DFT results

Mn(N2H4)(SO4) in Pccn by r2SCAN => mean net atomic charge of Mn from Bader analysis 1.57 e, mean net atomic charge of N from Bader analysis -0.82 e, mean net atomic charge of H from Bader analysis 0.44 e, mean net atomic charge of S from Bader analysis 4.07 e, mean net atomic charge of O from Bader analysis -1.44 e
PtYCa<sub>2</sub> in No. 38 by r2SCAN => mean net atomic charge of Ca from Bader analysis 1.00 e, mean net atomic charge of Y from Bader analysis 0.52 e, mean net atomic charge of Pt from Bader analysis -2.53 e
U2N2S in P-3m1 by r2SCAN => mean net atomic charge of U from Bader analysis 2.20 e, mean net atomic charge of N from Bader analysis -1.56 e, mean net atomic charge of S from Bader analysis -1.27 e
PaBr4 in I41/amd by r2SCAN+rVV10 => mean net atomic charge of Pa from Bader analysis 2.34 e, mean net atomic charge of Br from Bader analysis -0.58 e
GaCl<sub>2</sub>F in No. 52 by r2SCAN+rVV10 => mean net atomic charge of Ga from Bader analysis 1.84 e, mean net atomic charge of Cl from Bader analysis -0.54 e, mean net atomic charge of F from Bader analysis -0.76 e
Sc2TiCu in P4/mmm by r2SCAN => mean net atomic charge of Sc from Bader analysis 1.23 e, mean net atomic charge of Ti from Bader analysis -0.84 e, mean net atomic charge of Cu from Bader analysis -1.62 e
Au<sub>4</sub>Sr<sub>3</sub>Ba<sub>2</sub> in No. 14 by r2SCAN => mean net atomic charge of Ba from Bader analysis 1.17 e, mean net atomic charge of Sr from Bader analysis 1.29 e, mean net atomic charge of Au from Bader analysis -1.55 e
TiInBa<sub>2</sub>Te<sub>5</sub> in No. 36 by r2SCAN+rVV10 => mean net atomic charge of Ba from Bader analysis 1.41 e, mean net atomic charge of In from Bader analysis 0.79 e, mean net atomic charge of Ti from Bader analysis 1.46 e, mean net atomic charge of Te from Bader analysis -1.01 e
Ni<sub>3</sub>Fe<sub>13</sub> in No. 38 by r2SCAN => mean net atomic charge of Fe from Bader analysis 0.08 e, mean net atomic charge of Ni from Bader analysis -0.36 e
Mn5Co in P4/mmm by r2SCAN => mean net atomic charge of Mn from Bader analysis 0.11 e, mean net atomic charge of Co from Bader analysis -0.54 e
RbBa2ReO6 in P21/c by r2SCAN => mean net atomic charge of Rb from Bader analysis 0.84 e, mean net atomic charge of Ba from Bader analysis 1.62 e, mean net atomic charge of Re from Bader analysis 3.12 e, mean net atomic charge of O from Bader analysis -1.20 e
Mn<sub>6</sub>Mg<sub>4</sub>CsO<sub>15</sub> in No. 229 by r2SCAN+U => mean net atomic charge of Cs from Bader analysis 0.88 e, mean net atomic charge of Mg from Bader analysis 1.76 e, mean net atomic charge of Mn from Bader analysis 1.89 e, mean net atomic charge of O from Bader analysis -1.28 e
Na<sub>2</sub>Co(H<sub>2</sub>P<sub>2</sub>O<sub>7</sub>)<sub>2</sub>·4H<sub>2</sub>O in No. 11 by r2SCAN+U+rVV10 => mean net atomic charge of Na from Bader analysis 0.90 e, mean net atomic charge of Co from Bader analysis 1.50 e, mean net atomic charge of H from Bader analysis 0.64 e, mean net atomic charge of P from Bader analysis 3.87 e, mean net atomic charge of O from Bader analysis -1.47 e
SrAlSi2 in P-3m1 by r2SCAN => mean net atomic charge of Sr from Bader analysis 1.35 e, mean net atomic charge of Al from Bader analysis 1.86 e, mean net atomic charge of Si from Bader analysis -1.61 e
C16H16CuN4O8 in P-1 by r2SCAN+rVV10 => mean net atomic charge of N from Bader analysis -1.32 e, mean net atomic charge of H from Bader analysis 0.34 e, mean net atomic charge of Cu from Bader analysis 1.26 e, mean net atomic charge of C from Bader analysis 0.54 e, mean net atomic charge of O from Bader analysis -1.25 e
AuK<sub>2</sub>Br<sub>7</sub> in No. 139 by r2SCAN+rVV10 => mean net atomic charge of K from Bader analysis 0.92 e, mean net atomic charge of Au from Bader analysis 0.49 e, mean net atomic charge of Br from Bader analysis -0.33 e